First-principles data

## H-terminated 4H-SiC(0001) (one H per top Si) with 3.1 H per nm² replaced by Cl, removal of one surface atom as SiCl(g), periodic surface cell, 0.98 nm² in area
r2SCAN+rVV10 results
remark: not checked against measurements; an upper bound; on the hexagonally stacked one of this polytype's two terraces
removal energy (at the easiest site found, with any ligands taken from the surface): 9.50 eV

## initially bare Ag(111), after adsorbing 3.5 H per nm², removal of one surface atom as Ag(g), 0.86 nm² cell
RPBE//r2SCAN+rVV10 results
remark: not checked against measurements; an upper bound
removal energy (at the easiest site found, with any ligands taken from the surface): 2.43 eV

## Si(111) bearing one H per top Si atom, following adsorption of 3.5 HCl per nm², removal of one surface atom as SiCl4(g), periodic surface cell, 1.15 nm² in area
rev-vdW-DF2//r2SCAN+rVV10 results
remark: not checked against measurements; a rebuilt layer, which a real surface needn't reach; an upper bound
removal energy (at the easiest site found, with any ligands taken from the surface): 4.61 eV

## GaN(101̄0):F,H (one F per top Ga, one H per top N) with 6.1 N nm⁻² each swapped for 3 F, removal of one surface atom as GaF3(g), periodic surface cell, 0.99 nm² in area
RPBE//r2SCAN+rVV10 results
remark: not checked against measurements; an upper bound
removal energy (at the easiest site found, with any ligands taken from the surface): 0.71 eV

## Co(0001) surface carrying 1.6 adsorbed hydrogen atoms per nm², with no termination before adsorption, removal of one surface atom as Co(g), periodic surface cell, 0.63 nm² in area
rev-vdW-DF2//r2SCAN+rVV10 results
remark: not checked against measurements; an upper bound
removal energy (at the easiest site found, with any ligands taken from the surface): 6.41 eV

## Pd(111) surface carrying 5.1 adsorbed fluorine atoms per nm², with no termination before adsorption, removal of one surface atom as PdF2(g), periodic surface cell, 0.79 nm² in area
rev-vdW-DF2//r2SCAN+rVV10 results
remark: not checked against measurements; an upper bound; its electronic state is in doubt; r2SCAN+rVV10's magnetism here may be an artefact
removal energy (at the easiest site found, with any ligands taken from the surface): 3.93 eV

## tetragonal SrTiO₃(001) surface with TiO₂ termination, bare to begin with, plus 9.9 adsorbed HF per nm², removal of one surface atom as H2O(g), periodic surface cell, 1.21 nm² in area
RPBE//r2SCAN+rVV10 results
remark: not checked against measurements; a rebuilt layer, which a real surface needn't reach; an upper bound
removal energy (at the easiest site found, with any ligands taken from the surface): 0.10 eV

## initially bare HfO₂(1̄11) (monoclinic phase) + 10.7 HBr/nm² adsorbed, removal of one surface atom as HfBr4(g), periodic surface cell, 1.31 nm² in area
HSE06//r2SCAN+rVV10 results
remark: not checked against measurements; a rebuilt layer, which a real surface needn't reach; an upper bound
removal energy (at the easiest site found, with any ligands taken from the surface): 2.25 eV

## initially bare Nb(110), after adsorbing 13.0 N per nm², removal of one surface atom as Nb(g), 0.92 nm² cell
RPBE//r2SCAN+rVV10 results
remark: not checked against measurements; a rebuilt layer, which a real surface needn't reach; an upper bound
removal energy (at the easiest site found, with any ligands taken from the surface): 7.77 eV

## Rh(100) surface carrying 10.5 adsorbed hydrogen atoms per nm², with no termination before adsorption, removal of one surface atom as Rh(g), periodic surface cell, 1.15 nm² in area
r2SCAN+rVV10 results
remark: not checked against measurements; an upper bound; r2SCAN+rVV10's magnetism here may be an artefact
removal energy (at the easiest site found, with any ligands taken from the surface): 6.51 eV

## Ru(101̄0) surface carrying 8.7 adsorbed chlorine atoms per nm², with no termination before adsorption, removal of one surface atom as RuCl4(g), periodic surface cell, 0.92 nm² in area
rev-vdW-DF2//r2SCAN+rVV10 results
remark: not checked against measurements; an upper bound; its electronic state is in doubt; r2SCAN+rVV10's magnetism here may be an artefact
removal energy (at the easiest site found, with any ligands taken from the surface): 8.63 eV

## β-Si3N4(0001) with 6.0 F and 6.0 NH per nm², after adsorbing 4.0 HF per nm², removal of one surface atom as NH3(g), 1.50 nm² cell
rev-vdW-DF2//r2SCAN+rVV10 results
remark: not checked against measurements; a rebuilt layer, which a real surface needn't reach; an upper bound
removal energy (at the easiest site found, with any ligands taken from the surface): 0.90 eV

## hydroxylated α-Al2O3(1-102), with 4.1 terminal OH and 4.1 bridging OH per nm², after adsorbing 4.9 HF per nm², removal of one surface atom as AlF3(g), periodic surface cell, 1.22 nm² in area
HSE06//r2SCAN+rVV10 results
remark: not checked against measurements; an upper bound; the starting surface has a lower form
removal energy (at the easiest site found, with any ligands taken from the surface): 4.39 eV

## mixed H/F-terminated Ge(100)-(2×1), made from the one-H-per-dimer-atom surface by replacing 4.7 H per nm² with F, removal of one surface atom as GeF(g), periodic surface cell, 1.28 nm² in area
HSE06//r2SCAN+rVV10 results
remark: not checked against measurements; an upper bound
removal energy (at the easiest site found, with any ligands taken from the surface): 4.33 eV

## initially bare Si0.5Ge0.5(100), with buckled dimers (p(2×2)), after adsorbing 6.5 Cl per nm², removal of one surface atom as GeCl(g), 1.23 nm² cell
r2SCAN+rVV10 results
remark: not checked against measurements; an upper bound; one random arrangement of the alloy
removal energy (at the easiest site found, with any ligands taken from the surface): 5.09 eV

## restructured amorphous InGaZnO₄ surface bearing OH groups following uptake of 5.2 HCl per nm², removal of one surface atom as H2O(g), periodic surface cell, 1.16 nm² in area
r2SCAN+rVV10 results
remark: not checked against measurements; a rebuilt layer, which a real surface needn't reach; an upper bound; one patch of a glass that a learned potential made
removal energy (at the easiest site found, with any ligands taken from the surface): 0.98 eV

## O/GaAs(110) with 2.2 O atoms nm⁻² adsorbed on the originally clean surface, removal of one surface atom as GaO(g), periodic surface cell, 1.35 nm² in area
RPBE//r2SCAN+rVV10 results
remark: not checked against measurements; a rebuilt layer, which a real surface needn't reach; an upper bound
removal energy (at the easiest site found, with any ligands taken from the surface): 5.18 eV

## Ta(110) surface carrying 9.8 adsorbed chlorine atoms per nm², with no termination before adsorption, removal of one surface atom as TaCl3(g), periodic surface cell, 0.92 nm² in area
rev-vdW-DF2//r2SCAN+rVV10 results
remark: not checked against measurements; an upper bound
removal energy (at the easiest site found, with any ligands taken from the surface): 6.86 eV

## W(100) surface carrying 2.5 adsorbed fluorine atoms per nm², with no termination before adsorption, removal of one surface atom as WF(g), periodic surface cell, 0.80 nm² in area
rev-vdW-DF2//r2SCAN+rVV10 results
remark: not checked against measurements; an upper bound; r2SCAN+rVV10's magnetism here may be an artefact
removal energy (at the easiest site found, with any ligands taken from the surface): 8.87 eV

## initially bare CoSi2(111), ending in a Si-Co-Si trilayer, after adsorbing 12.8 S per nm², removal of one surface atom as Co(g), 1.10 nm² cell
r2SCAN+rVV10 results
remark: not checked against measurements; a rebuilt layer, which a real surface needn't reach; an upper bound
removal energy (at the easiest site found, with any ligands taken from the surface): 6.04 eV

## reconstructed α-cristobalite SiO₂(101) bearing NH₂, after adsorption of 3.7 HF/nm², removal of one surface atom as SiF4(g), periodic surface cell, 1.63 nm² in area
rev-vdW-DF2//r2SCAN+rVV10 results
remark: not checked against measurements; an upper bound; the surface is metastable, as it has a lower form
removal energy (at the easiest site found, with any ligands taken from the surface): 9.11 eV

## Cu₂O(111), initially unterminated, after 7.3 O/nm² were exchanged for 2 Cl each, removal of one surface atom as CuCl(g), periodic surface cell, 1.24 nm² in area
HSE06//r2SCAN+rVV10 results
remark: not checked against measurements; a rebuilt layer, which a real surface needn't reach; an upper bound
removal energy (at the easiest site found, with any ligands taken from the surface): 1.86 eV

## clean hexagonal La₂O₃(0001) surface after substitution of 3.3 O nm⁻² by 2 Cl each, removal of one surface atom as LaCl3(g), periodic surface cell, 1.20 nm² in area
rev-vdW-DF2//r2SCAN+rVV10 results
remark: not checked against measurements; a rebuilt layer, which a real surface needn't reach; an upper bound
removal energy (at the easiest site found, with any ligands taken from the surface): 6.33 eV

## ZrN(100), initially unterminated, after 2.4 N/nm² were exchanged for 3 F each, removal of one surface atom as NF3(g), periodic surface cell, 0.84 nm² in area
r2SCAN+rVV10 results
remark: not checked against measurements; an upper bound
removal energy (at the easiest site found, with any ligands taken from the surface): 17.74 eV